Computed values

Sc2Zn2AlInO8 [Cm] by PBE => electron band mass 0.29 m₀
Al4In2Ga2Te3Se5 [Pm] by LDA => electron band mass 0.16 m₀
ZnCdRh4O8 [F-43m] by LDA => electron band mass 0.77 m₀
CdHgMgZnSe4 [Aem2] by r²SCAN => electron band mass 0.11 m₀
AlB2N3 [I-4m2, tetragonal] by RPBE (remark: doubtful) => electron band mass 0.43 m₀
zinc-blende cadmium(II) sulfide by PBE => electron band mass 0.12 m₀ [experimental value: CdS (P63mc): electron mass 0.2 m_e (300 K)]
BiPTa2O4S4 [Cm] by PBE (remark: doubtful) => electron band mass 1.17 m₀
InAlS3 [R3c, rhombohedral] by PBE => electron band mass 0.14 m₀
WMoS3Se [Cm, monoclinic] by GLLB-SC (remark: doubtful) => electron band mass 0.71 m₀
Ga3Al3As4P2 [P1] by PBEsol (remark: doubtful) => electron band mass 0.35 m₀
TiPBr [P3m1] by r2SCAN+D3(BJ)-ATM (remark: doubtful) => electron band mass 1.15 m₀
HfSSe [Cm, monoclinic] by PBE+D3(BJ) (remark: doubtful) => electron band mass 0.48 m₀